Calculated properties

Crystal, Symmetry, Case, Functional, Remark, E_surf [J/m^2]
ZrMoTe8(100) surface, No. 89, 13.1 Å slab, PBE, -, 0.17
Fe2Co2PtNi(010) surface, No. 38, 7.3 Å slab, PBEsol, -, 2.71
MnPd2Li, Fm-3m, "(110) surface, 6.4 Å film", SevenNet-0 (machine-learned potential), -, 1.04
Ni2Cu5(001) surface, No. 12, 14.9 Å slab, WC, doubtful: it includes the strain energy of another functional's geometry, 2.18
TaSiC2(11-20) surface, No. 156, 9.6 Å slab, PBE, doubtful: it includes the strain energy of another functional's geometry, 1.96
In2AlAs3(100) surface, No. 119, 6.4 Å slab, PBE, -, 0.57
InAl4Sb5, R3m, "(11-20) surface, 6.7 Å film", r2SCAN, doubtful: it includes the strain energy of another functional's geometry, 0.61
BaNi2P2(101) surface, No. 139, 11.3 Å slab, WC, doubtful: it includes the strain energy of another functional's geometry, 1.09
SiGe2N4(010) surface, No. 11, 6.0 Å slab, WC, doubtful: it includes the strain energy of another functional's geometry, 2.26
WC-type NbN, P-6m2, "(11-20) surface, 4.4 Å film", PBEsol, -, 3.25
PdSe2, Pa-3, "(100) surface, 6.2 Å film", PBEsol, -, 0.33
PdNiGeSi(001) surface, No. 11, 12.0 Å slab, PET-OMat-S (machine-learned potential), -, 1.07
Y2Al3SnSi(010) surface, No. 8, 4.1 Å slab, PET-OMAD-S (machine-learned potential), -, 1.14
SnGe4Te5, Cm, "(010) surface, 8.4 Å film", PBE, doubtful: it includes the strain energy of another functional's geometry, 0.18
SnSi2CGe2(100) surface, No. 44, 3.6 Å slab, PBE, doubtful: it includes the strain energy of another functional's geometry, 0.58
BNbO4, I41/amd, "(110) surface, 8.9 Å film", PW91, doubtful: it includes the strain energy of another functional's geometry, 1.30
Ta2Co(101) surface, No. 140, 9.7 Å slab, PBE, -, 2.80
ordered Hf0.5Ti0.5O2(010) surface, No. 18, 7.6 Å slab, rSCAN, doubtful: it includes the strain energy of another functional's geometry, 1.54
Au2InSb(010) surface, No. 11, 8.6 Å slab, PET-MAD-S 1.6 (machine-learned potential), -, 0.34
rutile germanium dioxide(100) surface, No. 136, 6.6 Å slab, PBEsol, -, 1.10
TiMo(100) surface, No. 65, 6.3 Å slab, LDA, doubtful: it includes the strain energy of another functional's geometry, 2.91
rock-salt NaF, Fm-3m, "(001) surface, 11.6 Å film", LDA, doubtful: it includes the strain energy of another functional's geometry, 0.42
ZrTa2C3(001) surface, No. 71, 4.8 Å slab, PET-OMat-S (machine-learned potential), -, 3.55
rock-salt BaO, Fm-3m, "(001) surface, 16.8 Å film", rev-vdW-DF2, doubtful: it includes the strain energy of another functional's geometry, 0.47
RuNiAl3(100) surface, No. 107, 7.6 Å slab, PBE, doubtful: it includes the strain energy of another functional's geometry, 2.27
ordered Ge0.5Si0.5O2(010) surface, No. 7, 7.1 Å slab, PBE, doubtful: it includes the strain energy of another functional's geometry, 1.36
cadmium telluride (CdTe), -, "(110) surface, 11.3 Å slab", LDA, -, 0.36
TiS, P63/mmc, "(10-10) surface, 8.5 Å film", r2SCAN, -, 1.19
Al2CS, R3m, "(11-20) surface, 6.9 Å film", r2SCAN, doubtful: it includes the strain energy of another functional's geometry, 1.33
delta-tungsten mononitride(11-20) surface, No. 187, 4.3 Å slab, rev-vdW-DF2, doubtful: it includes the strain energy of another functional's geometry, 2.31
ordered NbW0.5Mo0.5(010) surface, No. 65, 9.1 Å slab, PBE, doubtful: it includes the strain energy of another functional's geometry, 2.53
Zr2Ni(101) surface, No. 140, 4.0 Å slab, PBE, doubtful: it includes the strain energy of another functional's geometry, 1.90